crystal	system	functional	remark	initial-state contribution to the defect-induced Si 2p binding-energy shift ΔE_B, averaged over 2 atoms at a distance of 3.6 Å from the defect center [eV]	initial-state contribution to the defect-induced Si 2p binding-energy shift ΔE_B, averaged over 4 atoms at a distance of 3.8 Å from the defect center [eV]	defect-induced Si 2p core-level binding energy shift (initial-state approximation, mean of 2 atoms at 3.9 Å from the defect centre, lower-valued of 2 groups there) [eV]	change in Si 2p binding energy on introducing the defect (initial-state model, single atom, higher in value of 2 kinds of site 3.9 Å from the defect centre) [eV]	initial-state Si 2p binding energy shift due to the defect, for a single atom 4.0 Å from the defect centre [eV]	initial-state Si 2p binding energy shift due to the defect, for a single atom 4.3 Å from the defect centre [eV]
SiO2/Si(001) under 1.5% biaxial tension	Si vacancy (charge 0; 7.6 Å into the Si from the interface; nearest its centre are Si at 2.0 Å, Si at 2.1 Å and Si at 2.1 Å) in a stack	PBEsol on HSE06 geometries	atoms' shifts narrowly missed their lab check; one small model of the interface	0.20	-0.10	-0.16	-0.04	-0.07	-0.04